{"formula": "layered hexagonal (held flat) GaN with Zn on 25% of the cation sites and Sn on 25% of the cation sites", "case": "stress-free, one quasi-random Ga24Zn12Sn12N48 cell", "xc": "LDA", "remark": "not checked against measurements", "unit-cell dimension a [Å]": 3.382, "c-axis lattice parameter [Å]": 4.786}
{"formula": "a-InGaZnO4 (cooling rate 3 K/ps)", "case": "In atom (bonded to 5 O; 3.78 Å from the defect) at an O vacancy with one H 2.4 Å away (charge -1; as H on metal; the missing O was bonded to 2 Ga and 1 Zn; the metals nearest to the vacant site are Zn at 1.4 Å, Ga at 1.4 Å, Ga at 2.0 Å, Zn at 3.4 Å and Zn at 3.7 Å)", "xc": "r2SCAN", "remark": "such values missed their lab check, which had only other elements; a learned potential made the glass; it may ionize in a larger cell; metals trap two of the electrons, and in HSE06 such forms are almost never as stable as charge +1", "C_Q(¹¹⁵In) [MHz]": -138, "asymmetry parameter η of the electric field gradient tensor": 0.75}
{"formula": "a-Ga2O3", "case": "O atom (bonded to 3 Ga; 3.65 Å from the defect) at interstitial H (charge +1; as a hydroxyl; nearest metals Ga at 2.4 Å, Ga at 2.5 Å, Ga at 2.8 Å, Ga at 3.0 Å and Ga at 3.1 Å)", "xc": "HSE06 on r²SCAN geometries", "remark": "such values missed their lab check; a learned potential made the glass; includes a lasting rearrangement of the glass", "oxygen-17 quadrupolar coupling C_Q [MHz]": 5.20}
{"formula": "hydrated HF2⁻ cleaving the Ge-Ge bond of Ge(OGeH3)2(GeH3)-GeH3, a cluster model of Ge under its native oxide", "case": "3 more waters included explicitly, 1 mol dm⁻³ etchant, proceeds directly with no adduct", "xc": "ωB97M-V/C-PCM//B3LYP-D4", "remark": "this method missed its lab check; in ωB97M-V/SMD it lies below a neighboring minimum, so is no barrier from that side", "ΔG(TS3, H transfer) vs. separated reactants at 25 °C [kJ/mol]": 95.1}
{"formula": "fifth intermediate in the aqueous cleavage of the Ge-O bond of Ge(OH)3-OGe(OH)3 (a cluster model of GeO2) by oxalic acid", "case": "3 further explicit waters, etchant at 1 mol/L, associative path; at this point: adduct", "xc": "B3LYP-D4/C-PCM", "Ge–O distance to the leaving group [Å]": 2.101}
{"formula": "TaN", "sg": "P-62m", "case": "bound B–vacancy pair, with the vacancy on the N site,", "xc": "r2SCAN", "remark": "not checked against measurements", "log10 of the vacancy concentration per host atom required to trap 50% of the B at 100 °C": -63.5, "log10 of the vacancy concentration per host atom required to trap 50% of the B at 400 °C": -35.0, "log10 of the vacancy concentration per host atom required to trap 50% of the B at 800 °C": -21.7}
{"formula": "diamond cubic Si", "sg": "Fd-3m", "case": "Zn on Si's site next to interstitial Cu, net spin 1 μB at charge 0 and 0 μB at charge -1", "xc": "r²SCAN + one-dimensional multiphonon theory with HSE06 coupling", "remark": "from an extrapolated curve; other routes probably dominate; such values missed their lab check badly, and real capture can be far faster", "direct nonradiative multiphonon electron capture cross section at T = 300 K, initial charge state 0 [cm²]": 9.4e-24}
{"formula": "bare Ir(111)", "case": "surface Ir atom (bonded to 9 Ir, and to Si of the adsorbate; 0.1 Å above the adsorbate-free surface's top heavy atom) beside reacted SiH2(NHtBu)2 (split into C8H20N2Si (on Ir) and 2 × H (on Ir)), coverage 0.63 per nm²", "xc": "r²SCAN ΔSCF on r²SCAN+rVV10 geometries", "remark": "its lab check passed, but had no case like this; other products may be lower", "Ir 4f7/2 binding energy (referenced to the Fermi level, calibrated to one measured line) [eV]": 60.43, "ΔEB(Ir 4f7/2) relative to the substrate line [eV]": -0.38, "Ir 4f7/2 initial-state shift vs. the substrate line [eV]": -0.54, "core-hole screening contribution to the Ir 4f7/2 BE shift relative to the substrate signal [eV]": 0.16}
{"formula": "the reaction RuCp2* → Ru(Cp)* + (Cp)* on Ru(0001) precovered with 10.1 O per nm²", "case": "1.59 nm² cell", "xc": "r²SCAN+rVV10//rev-vdW-DF2", "remark": "the same calculation in rev-vdW-DF2 missed its lab check on clean surfaces' barriers; DFT didn't follow the whole path", "Ea from the adsorbed reactant [eV]": 2.19}
{"formula": "gaseous Mo(PMe3)2", "case": "name: bis(trimethylphosphine)molybdenum", "xc": "binary-encounter-Bethe (BEB) theory on G0W0 levels//ωB97X-D3(BJ)", "remark": "not checked against measurements", "maximum total EI cross section [Å²]": 40.7, "peak position of the electron-impact ionization cross section [eV]": 59}
{"formula": "gaseous MgCl(OMe)", "case": "name: chloro(methoxo)magnesium", "xc": "binary-encounter-Bethe (BEB) theory on G0W0 levels//ωB97X-D3(BJ)", "remark": "not checked against measurements", "ionization rate constant Kiz for Maxwellian electrons at Te = 2 eV [m³/s]": 2.8e-16, "ionization rate constant Kiz for Maxwellian electrons at Te = 3 eV [m³/s]": 2.4e-15, "ionization rate constant Kiz for Maxwellian electrons at Te = 5 eV [m³/s]": 1.6e-14, "ionization rate constant Kiz for Maxwellian electrons at Te = 10 eV [m³/s]": 8.1e-14}
{"formula": "gas-phase dissociative ionization e⁻ + CoCp(PMe3) → CoCp + PMe3⁺ + 2 e⁻", "xc": "ωB97M-V//ωB97X-D3(BJ)", "remark": "not checked against measurements", "0 K thermochemical threshold energy [eV]": 9.65}
{"formula": "gaseous HfCl4(PH3)", "case": "name: tetrachloro(phosphine)hafnium", "xc": "CCSD(T)//ωB97X-D3(BJ)", "remark": "not checked against measurements", "first vertical ionization energy [eV]": 10.66, "adiabatic ionization energy [eV]": 9.81, "VEA [eV]": 0.48, "electron affinity E(optimized neutral) − E(optimized anion) [eV]": 1.04, "negative-ion vertical detachment energy [eV]": 1.78}
{"formula": "Pca2₁ Hf0.25Zr0.75O2 with 3.12% Mg on cation sites, compensated by vacancies on 1.56% of O sites", "case": "fully relaxed (zero stress), one Zr24Hf7MgO63 SQS realization, single ferroelectric domain, Voigt axes 1 ∥ long lattice vector and 3 ∥ P counted from fluorite", "xc": "LDA", "remark": "not checked against measurements", "piezoelectric charge constant d33 [pm/V]": -2.9, "piezoelectric charge constant d31 [pm/V]": -0.4, "piezoelectric charge constant d32 [pm/V]": -2.9, "piezoelectric charge constant d15 [pm/V]": -1.8, "piezoelectric charge constant d24 [pm/V]": 9.3, "d33,f of a substrate-clamped film along the c axis [pm/V]": -4.05}
{"formula": "bare W(110) slab", "case": "C atom (bonded to 2 H and 2 C) of intact adsorbed Si(nPr)Cl3, surface coverage 0.88 nm⁻²", "xc": "RPBE ΔSCF on r²SCAN+rVV10 geometries", "remark": "not checked against measurements; at best metastable, as a reacted form is lower", "core-level C 1s binding-energy shift (relative to C bonded to 2 H and 2 C in gaseous Si(nPr)Cl3, after adding the adsorbate-free surface's work function) [eV]": -1.03}
{"formula": "SiO2 on polar-face GaN", "case": "N atom (bonded to 1 H at 1.01 Å and 3 Ga at 1.93 to 1.95 Å; bonded to the added H; 0.9 Å into the GaN from the interface at the N face (000-1) of GaN) at interstitial H (charge +1; 0.1 Å into the amorphous SiO2 from the interface at the N face (000-1) of GaN) in a stack", "xc": "r²SCAN ΔSCF on HSE06 geometries", "remark": "atoms' shifts narrowly missed their lab check; one small model of the interface", "ΔEB(N 1s) with respect to the mean EB inside the GaN without the defect [eV]": 1.16}
{"formula": "zinc-blende GaP", "sg": "F-43m", "case": "Hf on Ga's site, charge -1, spin 1, about C3v symmetry, nucleus: Ga with 4 P at 2.34 to 2.37 Å, 3.91 Å from the atom with the most spin, mean of 3 alike", "xc": "r²SCAN on HSE06 geometries", "remark": "the isotropic part lacks core polarization; in a test radical the isotropic part was over 25% off the all-electron value", "isotropic hyperfine parameter a(⁶⁹Ga) [MHz]": 135, "⁶⁹Ga anisotropic hyperfine parameter b (A∥ = a + 2b) [MHz]": 1.57}
{"formula": "baddeleyite-type HfO2", "case": "nearest-neighbor Sc(Hf)–V(O) pair, O sublattice position coordinated by 3 Hf atoms, mean separation 2.08 Å, total spin magnetization 1 μB (charge state 0), 0 μB (charge state -1), metastable state of the -1 defect", "xc": "HISS", "remark": "the host also self-traps holes; such values missed their lab check", "vertical emission energy for radiative hole capture at charge state -1 [eV]": 4.18, "optical ionization energy (vertical) for hole detrapping from charge 0 [eV]": 6.27}
{"formula": "diffusion of the interstitial B along the Σ9 (221)[1-10] symmetric tilt grain boundary in CsCl-type RuAl", "xc": "PBEsol", "remark": "not checked against measurements; some host atoms leave their sites in the lowest form", "defect segregation energy with respect to bulk RuAl (negative = bound) [eV]": -1.76}
{"formula": "surface reaction Al(CH3)3* + ZrI4* → Al(CH3)3I* + ZrI3* on Al-terminated D0_23-ZrAl3(110)", "xc": "RPBE//rev-vdW-DF2", "remark": "close to its periodic image, so may depend on the cell's size; the path's real top is probably higher; only an estimate, as no saddle converged", "activation energy relative to the separately adsorbed reactants [eV]": 2.03}
{"formula": "gas-phase reaction of (η5-C5H5)Rh(CO)2 with HBr to form RhBr(CO)2 and C5H6", "xc": "ωB97X-D3(BJ)", "r_Rh–Br (new bond in product 1) [Å]": 2.37, "Mayer bond order of the new Rh-Br bond in the first product": 0.84, "q_Rh (Hirshfeld, product 1) [e]": 0.24, "distance between the newly bonded H and C atoms in the second product [Å]": 1.11, "Mayer bond index for the H-C bond formed in the second product": 0.92}
{"formula": "gallium zinc oxide (amorphous, 1 Ga per 2 Zn)", "case": "Zn atom (bonded to 4 O at 1.95 to 1.98 Å), sample 4, generated by quenching, no defect introduced", "xc": "r2SCAN", "remark": "such values missed their lab check; a learned potential made the glass; the sign means little, as η is near 1", "C_Q (e²qQ/h) of ⁶⁷Zn [MHz]": 10.5, "asymmetry parameter η of the electric field gradient tensor": 0.97}
{"formula": "MgO", "sg": "Fm-3m", "case": "Ti on Mg's site next to interstitial H, charge +1, atom: Ti with 1 H at 1.56 Å and 6 O at 2.08 to 2.10 Å, part of the defect", "xc": "PBEsol ΔSCF on r²SCAN geometries", "remark": "such values missed their lab check, which had only other elements", "Ti 2p XPS chemical shift vs. Ti on the Mg site (q = +2) [eV]": -1.77}
{"formula": "an extra Ta atom in amorphous MoN", "case": "relaxed from the largest voids, mean over sites", "xc": "RPBE on r²SCAN geometries", "remark": "the same calculation in r2SCAN missed its lab check; a learned potential made the glass; some hops end in hardly any well; an estimate, as the glass settled further at some sites; other atoms move most in some hops; single hops understate the barrier to diffusion", "insertion energy at the transition state of the easiest hop, with respect to bulk Ta [eV]": 0.82}
{"formula": "aqueous oxidation of the Si-Si bond of Si(OH)3-SiH2CH3 (a cluster model of carbon-doped silicon) by H2O2", "case": "3 extra explicit H2O, [etchant] = 1 M, multistep oxidation pathway", "xc": "LC-ωPBE-D3(BJ)/SMD//B3LYP-D4", "remark": "this method missed its lab check; the change with temperature is unreliable", "common logarithm of the transition-state theory (TST) rate per bond per second in 1 molar etchant at 80 °C": -7.5}
{"formula": "monoclinic HfO2 (P21/c) with Mg on 3.12% of its metal sites, 1.56% of its O sites vacant as charge compensation and an extra 3.12% vacant without it", "case": "unstressed, disorder represented by a single Hf31MgO61 quasirandom cell", "xc": "r²SCAN+rVV10", "effective coordination number around Mg": 5.8, "mean Mg bond length [Å]": 2.113, "effective coordination number around Hf": 6.5, "mean Hf bond length [Å]": 2.121, "effective coordination number around O": 3.4, "mean O bond length [Å]": 2.122}
{"formula": "amorphous mixed oxide of indium, gallium and zinc in the atomic proportions 3:1:1", "case": "O atom (neighbours Ga at 1.88 Å (which has 4 O), Ga at 2.09 Å (5 O), In at 2.15 Å (5 O)), pristine structure from quench run 6, 1 eV line broadening, absolute energy scale set by the measured peak of ZnO", "xc": "r²SCAN with a full core hole", "remark": "such values missed their lab check; a learned potential made the glass", "rising-edge energy at 0.25 Mb in the O K-edge absorption spectrum [eV]": 531.61, "centroid energy of the O K-edge absorption spectrum between 528 and 548 eV [eV]": 538.40, "oxygen K-edge absorption peak energy (1st of 3 peaks) [eV]": 533.9, "photon energy of O K-edge absorption peak 2 of 3 [eV]": 538.6, "energy of the 3rd of 3 absorption maxima at the oxygen K edge [eV]": 546.4}
{"formula": "AlN", "case": "nearest-neighbor Y(Al)–H(i) pair, charge 0, spin 1/2, about Cs symmetry, nucleus: Al with 4 N at 1.85 to 1.93 Å and 1 H at 2.00 Å, 2.0 Å from the atom with the most spin, mean of 2 alike", "xc": "PBEsol on HSE06 geometries", "remark": "this charge is never the stable one", "²⁷Al CQ [MHz]": 4.29, "Voronoi spin population of the atom [electrons]": 0.007}
{"formula": "rutile-type TiO2 with 1 substitutional Pb on the Ti sublattice and 2 interstitial H per 16-formula-unit cell", "case": "space group P1, lowest-energy configuration sampled, fully relaxed at zero pressure, a ≤ b in the parent rutile frame", "xc": "LDA", "remark": "the same calculation in r2SCAN+rVV10 missed its lab check; the rutile cell can't hold a distortion that may lower it; the gap is narrow, which makes responses unsure; undoped rutile TiO2 comes out much too soft", "ratio of the soft-mode dielectric strength to the ionic permittivity along a": 0.12, "fractional soft-mode contribution to ε_ion along b": 0.12, "fraction of the c-axis ionic permittivity due to the soft mode": 0.21}
{"formula": "antipolar o-ZrO2 (Pbca) with 6.25% of cation sites occupied by Ba and 6.25% by W", "case": "unstressed, disorder represented by a single Zr28Ba2W2O64 quasirandom cell", "xc": "r2SCAN", "remark": "not checked against measurements", "E − E_Pca2_1 [meV per formula unit]": -0.4}
{"formula": "indium gallium oxide (amorphous, 1 In per 2 Ga)", "case": "O atom (bonded to 1 In and 2 Ga; 3.06 Å from the defect) at an O vacancy holding two H (charge +2; as one H on metal and a hydroxyl; the missing O was bonded to 2 In and 1 Ga; nearest metals Ga at 1.9 Å, In at 2.7 Å, Ga at 3.0 Å, Ga at 3.2 Å and In at 3.4 Å)", "xc": "r2SCAN", "remark": "not checked against measurements; a learned potential made the glass; without the cell's charged background, about 0.2 eV higher per unit of positive charge; with the core hole its sign may differ", "O 1s XPS binding energy shift (initial-state approximation) referenced to the mean of all O sites in the defect-free film [eV]": -0.43, "change in the atom's initial-state O 1s binding energy on introducing the defect [eV]": -0.04}
{"formula": "amorphous In-Zn oxide (In:Zn = 1:2)", "case": "Zn atom (with a share of the trapped electrons; neighbours O at 2.00, 2.00 and 2.15 Å; nearest metal Zn at 2.35 Å; 3.92 Å from the defect) at interstitial H (charge -1; as a hydroxyl; nearest metals Zn at 2.2 Å, In at 2.5 Å, Zn at 2.5 Å, Zn at 2.6 Å and Zn at 2.7 Å)", "xc": "HSE06 on r²SCAN geometries", "remark": "such values missed their lab check; a learned potential made the glass; it may ionize in a larger cell; metals trap two of the electrons, and in HSE06 such forms are almost never as stable as charge +1; includes a lasting rearrangement of the glass; the sign means little, as η is near 1", "C_Q (e²qQ/h) of ⁶⁷Zn [MHz]": 20.4, "asymmetry parameter η of the electric field gradient tensor": 0.93}